DFT results

## Zn2Sn2As3P in C2, no. 5
an optimally tuned hybrid (PBE-based) results
tuned fraction of short-range exact exchange: 24.1 %
second central moment of the Wannier function used in the tuning procedure: 3.91 Å²

## (20-1) Sc3ZrO6 surface in P2_1/m, no. 11
r2SCAN+rVV10 results
surface energy γ: 1.65 J/m2

## La2Al3Si in P6/mmm, no. 191
r2SCAN results
incompressibility: 72 GPa

## Ti4AlC2 in Cmcm, no. 63
r2SCAN results
D_calc: 4.36 g cm⁻³
energy relative to competing phases: 75 meV/atom
cohesive energy Ec: 6.08 eV/atom
DOS(EF): 0.44 per eV per atom

## CaLaGa3OS6 in P21
derived from HSE06, and from the study of self-trapping (r2SCAN, with the carrier's self-interaction removed), with any spin-orbit correction results
theoretical bandgap with any SOC correction, minus the depth of the hole polaron level: 2.14 eV

## Hg5Br2 in C2/c
r2SCAN+rVV10 results
volume: 27.8 Å3/atom

## SrMn3Al9 in C2/m, no. 12
r2SCAN results
E_f: -0.24 eV/atom

## SrGa2Te2Se2 in Cccm, no. 66
HSE06 results
theoretical direct band gap: 1.89 eV
theoretical fundamental gap including spin–orbit effects: 1.72 eV

## Sc4N in Pm-3m, no. 221, nonmagnetic calculation
r2SCAN results
E_f: -0.66 eV/atom

## zinc metavanadate (ZnV2O6) in C2/m, no. 12, (201) surface plane
r2SCAN results
surface energy γ: 0.51 J/m2

## Th5Pd2 in C2/c, no. 15
LDA results
shear modulus of elasticity: 24 GPa
Young's modulus E: 65 GPa

## MnFe4Ga in P3m1
r2SCAN results
incompressibility: 140 GPa

## Mn7Fe in Fm-3m, no. 225
r2SCAN results
elongation of the equilibrium morphology: 1
flatness of the Wulff construction: 1
area-weighted mean surface energy from the Wulff construction: 1.903 J/m2
ΔEf (5 nm particle): 0.256 eV/atom
Wulff shape sphericity Ψ: 0.97

## Sm5Zn4In in P4/mmm, no. 123
r2SCAN results
remark: 4f moments left out; the magnetic order is undecided
maximum magnetic moment on an individual atom: 0.10 μ_B
saturation magnetic polarisation Js: 0.01 T
absolute spin polarisation at the Fermi level: 0.00 %
magnetic energy difference ΔE = E_other − EFM (lowest-energy other order): 2 meV per magnetic atom

## Ti2VO4 in Fdd2, (211) surface
r2SCAN results
surface energy γ: 1.55 J/m2

## Cu4Mo5O17 in P-1
r2SCAN results
total magnetic moment per atom: 0.00 μB/atom

## CuAlTeS in Cc, no. 9
HSE06+D3 results
volume: 21.7 Å3/atom

## CsSrH3 in Pm-3m, no. 221
r2SCAN+rVV10 results
D_calc: 3.30 g cm⁻³
energy relative to competing phases: 30 meV/atom
cohesive energy Ec: 2.45 eV/atom

## Hf2PdSb3 in P-4m2, no. 115
PBEsol results
incompressibility: 115 GPa

## (010) Bi3Ta12SbO36 surface in Cm, no. 8
r2SCAN results
remark: perhaps lowered by a distortion
surface energy γ: 0.92 J/m2

## (001) Li4HfTe4 surface in I-42m, no. 121
r2SCAN+rVV10 results
valence band maximum below the vacuum level: 6.44 eV

## Y2Ni2In in Cmmm
r2SCAN results
E_f: -0.54 eV/atom

## In3AlAs4 in P-43m, no. 215
r2SCAN+rVV10 results
D_calc: 5.23 g cm⁻³
energy relative to competing phases: 8 meV/atom
cohesive energy Ec: 3.41 eV/atom

## BaLu2ZnO5 in Pnma, no. 62
HSE06 results
theoretical band-gap energy: 4.65 eV

## KZnSb in P4/nmm, no. 129
r2SCAN+rVV10 results
shear modulus of elasticity: 14 GPa
Young's modulus E: 36 GPa

## NbSi in Cmcm, dilute Cd solute
r2SCAN results
dissolution energy of cadmium: 1.90 eV
Cd solution enthalpy at saturation: 1.90 eV
volume change per Cd solute atom: 8.9 Å^3

## (112) YRhIn5 surface in P4/mmm, no. 123
r2SCAN results
DFT-r2SCAN adsorption energy of atomic oxygen: -1.11 eV
energy of adsorption of CO (r²SCAN meta-GGA): -1.85 eV
r²SCAN adsorption energy difference ΔE_O − ΔE_CO: 0.736 eV

## Ba3Fe2WO9 in P6_3mc, no. 186
r2SCAN results
maximum magnetic moment on an individual atom: 3.73 μ_B
saturation magnetic polarisation Js: 0.00 T
magnetic energy difference ΔE = E_other − EFM (lowest-energy other order): -296 meV per magnetic atom

## Y3Co2Ge4 in C2/m, no. 12
r2SCAN results
volume: 18.8 Å3/atom

## double perovskite LiLa2RuO6
HSE06 results
HSE06 bulk modulus: 105 GPa
HSE06 shear modulus G: 59 GPa
Young's modulus calculated with HSE06: 149 GPa

## wurtzite beryllium selenide
r2SCAN+rVV10 results
E_f: -0.94 eV/atom

## Cu3Ag2 in P4/m, no. 83
r2SCAN results
incompressibility: 131 GPa